Simulation summary

formula, symmetry, system, theory, remark, electron affinity [eV]
Na₆AsBi (112̄0), P6̄m2, 5.2 Å thin film, optPBE-vdW, -, 2.84
rhombohedral neodymium oxyfluoride (0001), -, 6.5 Å thin film, r2SCAN, -, 3.27
Ga2GeS, I-42d, "(110) surface, 4.0 Å film", r2SCAN, -, 3.63
Ge₅S₂SeTe₂ (010), Cm, 7.9 Å thin film, WC, -, 4.36
CuV₂F₁₂, -, "O replacing F (O_{F}) (site 6 of 6) in a sheet, 2.08% O-doped", HSE06, doubtful, 7.75
WMo₂Se₆, -, "neutral Mo on the Se site (MoSe) (next to 2 Mo and 1 W) in a sheet, 27-site supercell", HSE06, doubtful, 3.55
SnGe₂ (100), I4̄m2, H-capped slab of thickness 8.4 Å, HSE12+SOC, doubtful: this k-mesh is coarse for a metal, 3.51
BaAlSnH, -, "thin (112̄0)-oriented layer, with a thickness of about 11 Å, orientation given in the ordered crystal's own axes", r2SCAN, -, 3.48
scheelite-type scandium vanadate (001), -, 7.9 Å thin film, HSE06, -, 4.86
FeSeS (010), P2₁/c, 11.0 Å thin film, TASK, -, 3.99
KAuSe, Cmcm, "(010) surface, 12.2 Å film", WC, -, 2.38
GaAlNP, Pmc21, "(110) surface, 15.2 Å film", HSE06, -, 3.87
In₄GaP₅ (100), I4̄m2, 8.2 Å thin film, r²SCAN+D3(BJ), -, 3.90
SrGeF6, Fm-3m, "(001) surface, 12.6 Å film", HSE06, -, 2.26
Cd₂SnGeAs₄ (100), I4̄, 9.0 Å thin film, HSE06, -, 4.06
Cd₃Zn₂S₂Te₃ (112̄0), R3m, 8.5 Å thin film, HSE12s, -, 3.62
rhodium(III) bromide, C2/m, "ultrathin sheet, layer number N = 1", HISS, -, 4.14
RbTl₂F₇ (100), Cmmm, 6.9 Å thin film, HSE06, -, 5.59
AgGeSiP₃ (010), Cm, 3.8 Å thin film, r2SCAN, -, 4.41
Cs2SnHgBr6, R-3, "(10-10) surface, 9.2 Å film", LDA, "doubtful: the cells may differ in a second way, such as a distortion that only some of them made, so their differences needn't come from the stated change", 4.04
AgCoCl3, Cmc21, "sheet, 1 layer", HSE06+D3, not the ground state, 4.15
SrAuBi, F-43m, "(110) surface, 12.5 Å film", PBEsol, -, 3.49
SnGe₄SSe₄ (112̄0), R3m, 5.9 Å thin film, HSE06, -, 4.03
thallium hexachloroplatinate (111), Fm3̄m, 5.6 Å thin film, HSE12s, -, 4.39
GaAl₄PSb₄ (100), Imm2, 6.4 Å thin film, TASK, -, 4.61
Cs₂NH₅ (010), Cm, 8.8 Å thin film, HSE06, -, 0.55
Pb₂GeBr₆, P3̄1m, "ultrathin sheet, layer number N = 1", LDA, -, 4.56
In₂PAs (110), Pmn2₁, 8.2 Å thin film, r2SCAN, -, 4.04
cubic barium fluoride (110), Fm3̄m, 4.3 Å thin film, HISS+SOC, -, 0.67
strontium trisulfide (100), Aea2, 13.5 Å thin film, LDA, -, 3.61
lithium oxide (001), P4₂/mnm, 4.6 Å thin film, LDA, -, 2.39
Pb₃SnO₆ (112̄0), R3̄, 11.9 Å thin film, r2SCAN, -, 4.29